{"formula": "model Ru native oxide: disordered RuO2 overlayer on Ru(0001), 3.8 OH per nm²", "case": "reaction MoCl5 → MoCl4* + Cl*, surface cell area 1.57 nm², p = 10 Pa", "xc": "transition-state theory on r2SCAN+rVV10", "remark": "this method missed its lab check on sticking probabilities; a lower path may exist; includes a change of the surface's moments; includes a rearrangement of the surface; one patch of a glass that a learned potential made; other bonds change too; the product can fall back, so it assumes a further step that takes 1 s", "log10(net TOF / s⁻¹) at 150 °C, without competing reactions": 0.8, "log10(net TOF / s⁻¹) at 250 °C, without competing reactions": 0.6, "log10(net TOF / s⁻¹) at 350 °C, without competing reactions": 0.5, "log10(net TOF / s⁻¹) at 450 °C, without competing reactions": 0.4}
{"formula": "amorphous Si3N4 with 4.3 NH2 and 4.3 NH per nm²", "case": "reaction N-H* + MoCl5 → N-MoCl4* + HCl at a full inhibitor layer of 1,2,4-triazole (bound by triazole + NH2* → C2H2N3* + NH3; 3.4 per nm²), 1.16 nm² cell, gas at 10 Pa", "xc": "transition-state theory on rev-vdW-DF2//r2SCAN+rVV10", "remark": "not checked against measurements; its edge-sharing tetrahedra may be unusually reactive; one patch of a glass that a learned potential made; the slab has a lower form; with estimated vibrations", "log10(net TOF / s⁻¹) at 250 °C, without competing reactions": -17.7, "log10(net TOF / s⁻¹) at 400 °C, without competing reactions": -14.2, "log10(net TOF / s⁻¹) at 550 °C, without competing reactions": -12.0}
{"formula": "SiOCH model surface of methylated a-SiO2 (2.8 Si-CH3/nm², 1.4 OH/nm²)", "case": "reaction OH* + APTES → C9H22NO3Si* + H2O (APTES = (3-aminopropyl)triethoxysilane), surface cell area 1.45 nm², p = 10 Pa", "xc": "transition-state theory on rev-vdW-DF2//r2SCAN+rVV10", "remark": "this method missed its lab check on sticking probabilities; one patch of a glass that a learned potential made; the slab may have a lower form; with estimated vibrations", "log10(net TOF / s⁻¹) at 150 °C, without competing reactions": -9.2, "log10(net TOF / s⁻¹) at 250 °C, without competing reactions": -8.5, "log10(net TOF / s⁻¹) at 350 °C, without competing reactions": -8.1, "log10(net TOF / s⁻¹) at 450 °C, without competing reactions": -7.8}
{"formula": "a-HfO2 slab with 6.7 surface OH per nm²", "case": "reaction HfCl4 → HfCl3* + Cl* at a full inhibitor layer of ethanethiol (bound by EtSH + OH* → C2H5S* + H2O; 3.3 per nm²), surface cell area 1.19 nm², p = 10 Pa", "xc": "transition-state theory on HSE06-D3(BJ)//r2SCAN+rVV10", "remark": "not checked against measurements; from a constrained structure, not a true saddle; one patch of a glass that a learned potential made; the product can fall back, so it assumes a further step that takes 1 s; the top may be a constrained point on the way into the layer; with estimated vibrations", "log10(net TOF / s⁻¹) at 150 °C, without competing reactions": -2.6, "log10(net TOF / s⁻¹) at 250 °C, without competing reactions": -1.9, "log10(net TOF / s⁻¹) at 350 °C, without competing reactions": -2.4}
{"formula": "amorphous Al2O3 with 7.2 OH per nm²", "case": "reaction O-H* + AlMe2(OiPr) → O-AlMe(OiPr)* + CH4 (AlMe2(OiPr) = isopropoxodimethylaluminium), 1.11 nm² cell, gas at 10 Pa", "xc": "transition-state theory on ωB97M-V//r2SCAN+rVV10", "remark": "r2SCAN+rVV10 missed its lab check on sticking probabilities; includes a surface proton's move; one patch of a glass that a learned potential made; the slab has a lower form; with estimated vibrations", "log10(net TOF / s⁻¹) at 150 °C, without competing reactions": 1.8, "log10(net TOF / s⁻¹) at 250 °C, without competing reactions": 3.9, "log10(net TOF / s⁻¹) at 350 °C, without competing reactions": 4.3, "log10(net TOF / s⁻¹) at 450 °C, without competing reactions": 4.3}
{"formula": "bare Pt(111) surface", "case": "reaction Mo(CO)6 → Mo(CO)5* + CO*, surface cell area 1.07 nm², p = 10 Pa", "xc": "transition-state theory on optB88-vdW//r2SCAN+rVV10", "remark": "r2SCAN+rVV10 missed its lab check on sticking probabilities; a lower, reacted state exists; its electronic state is in doubt", "log10(net TOF / s⁻¹) at 150 °C, without competing reactions": 4.2, "log10(net TOF / s⁻¹) at 250 °C, without competing reactions": 4.2, "log10(net TOF / s⁻¹) at 350 °C, without competing reactions": 4.1, "log10(net TOF / s⁻¹) at 450 °C, without competing reactions": 4.1}
{"formula": "Si0.5Ge0.5(100)-(2×1), with one H on each dimer atom", "case": "reaction Si-H* + BuSH → Si-SBu* + H2 (BuSH = butanethiol), 1.22 nm² cell, gas at 10 Pa", "xc": "transition-state theory on rev-vdW-DF2//r2SCAN+rVV10", "remark": "this method missed its lab check on sticking probabilities; one random arrangement of the alloy", "log10(net TOF / s⁻¹) at 150 °C, without competing reactions": -13.3, "log10(net TOF / s⁻¹) at 250 °C, without competing reactions": -10.9, "log10(net TOF / s⁻¹) at 350 °C, without competing reactions": -9.2, "log10(net TOF / s⁻¹) at 450 °C, without competing reactions": -8.0}
{"formula": "bare Cu(111) surface", "case": "reaction AlMe3 → C3H8Al* + H* (by C-H scission; AlMe3 = trimethylaluminium) at a full inhibitor layer of butanethiol (bound by BuSH → C4H9S* + ½ H2; 6.1 per nm²), less one molecule per cell,, surface cell area 1.48 nm², p = 10 Pa", "xc": "transition-state theory on optB88-vdW//r2SCAN+rVV10", "remark": "not checked against measurements; an unconfirmed saddle; assumes that the H is carried off; with estimated vibrations", "log10(net TOF / s⁻¹) at 150 °C, without competing reactions": -8.4, "log10(net TOF / s⁻¹) at 250 °C, without competing reactions": -6.8, "log10(net TOF / s⁻¹) at 350 °C, without competing reactions": -5.8}